Computed values

Compound, Symmetry, System, Functional, Conduction-band effective mass [mₑ]
AlGa₂ScN₄, Pm, [100]–[010] shear strain: +2.25%, DFT-LDA, 0.28